Computed values

We ran r2SCAN on an O atom (bonded to 2 In and 1 Zn; to 2 In, 1 Ga and 1 Zn without the defect; 1.60 Å from the defect) at an O vacancy holding two H (charge +2; as one H on metal and a hydroxyl; the missing O was bonded to 1 In, 1 Ga and 2 Zn; nearest metals Ga at 1.9 Å, Zn at 2.1 Å, Zn at 2.5 Å, In at 2.6 Å and Ga at 3.5 Å) in InGaZnO4 (amorphous, quench rate = 3 K/ps) (remark: not checked against measurements; a learned potential made the glass; includes a lasting rearrangement of the glass; without the cell's charged background, about 0.2 eV higher per unit of positive charge; with the core hole its sign may differ) and found that its O 1s binding energy shift in the initial-state approximation, relative to the O mean in the pristine film is 0.22 eV and its O 1s binding energy shift in the initial-state approximation, relative to the same atom without the defect is -0.09 eV.